HgPtCs<sub>2</sub>Br<sub>6</sub> (I4/mmm, No. 139), (100) surface, 3.9 Å thick / HSE / calculated lowest direct bandgap: 2.512 eV
SnPb<sub>3</sub>Se<sub>4</sub>, (110) slab, parent-cubic {100} orientation, thickness of about 12 Å, with replacement of the outermost tin by germanium / HSE / IP: 4.6 eV
SrCaSO (I41md) / r²SCAN (remark: doubtful: the cell and its end members may not have kept one structure) / mixing energy relative to SrCaO<sub>2</sub> and SrCaS<sub>2</sub> in the I41/amd structure: 151.1 meV/atom
La7Bi3N2 (I4/mmm), Fe substituting for Bi (9-fold site), 1 in 6 / HSE (remark: doubtful: it includes the strain energy of another functional's geometry) / substitution energy: 5.0 eV
SnTlCaNa (F-43m, No. 216) / HSE / cell volume per atom: 28 Å³/atom
Nb<sub>4</sub>N<sub>5</sub> (I4/m, No. 87) / LAK / DOS within ~0.4 eV of E<sub>F</sub>: 0.218 states/eV per atom
MnMg<sub>2</sub>O<sub>3</sub> (Immm, No. 71), Al substitutional on Mn, substituted fraction x = 1/6 / optPBE-vdW (remark: doubtful: the moment doesn't fit the electron count, so bands are partly filled on this k-mesh) / calculated largest spacing between adjacent energy levels near the Fermi level: 0.832 eV / calculated electronic gap between occupied and empty levels: 0.000 eV
ZnAu<sub>2</sub>Hf (Fm-3m, No. 225) / LDA / cell volume per atom: 16 Å³/atom
BaCaCdAsBi (Cmc21), (010) surface, 9.3 Å film / SCAN+rVV10 / IP: 2.4 eV
HfBe<sub>2</sub> (P6/mmm, No. 191), (11-20) surface, 3.8 Å thick / GGA-PBEsol / vacuum work function: 4.3 eV
Al<sub>2</sub>NiRu<sub>2</sub>Nb (Amm2, No. 38), (010) surface, 6.3 Å thick / r²SCAN / vacuum work function: 4.6 eV
BiSAt (P2<sub>1</sub>/m, No. 11), neutral vacancy on the S sublattice, 24-atom host supercell / DD-PBE0 / calculated largest spacing between adjacent energy levels near the Fermi level: 1.366 eV / calculated electronic gap between occupied and empty levels: 1.366 eV
Co<sub>3</sub>FeSi<sub>4</sub> (R3, No. 146) / PBEsol+DMFT / largest screened d-shell local moment in the paramagnetic phase: 0.348 μ_B / maximum instantaneous local moment of a d shell: 1.625 μ_B
Cu3Al4 (R-3m), (11-20) surface, 4.2 Å film / EAM (force field) / specific surface energy: 1.4 J/m^2
AlIn<sub>2</sub>Sb<sub>3</sub> (Cmc2<sub>1</sub>, No. 36) / LDA / DOS within ~0.4 eV of E<sub>F</sub>: 0.354 states/eV per atom
AlGa<sub>4</sub>PSb<sub>4</sub> (Cm, No. 8) / PET-OMat-S (machine-learned potential) / cell volume per atom: 28 Å³/atom